Computed values

hexagonal Ga1 Hf1 Rh1 (10-10) surface (P-62m, hexagonal), film 12.5 angstroms in thickness by PBE => work function 4.19 eV
orthorhombic Co1 Ni1 Pt2 (110) surface (Pmmm, orthorhombic), film 6.5 angstroms in thickness by EAM (force field) => surface energy 2.38 J/m2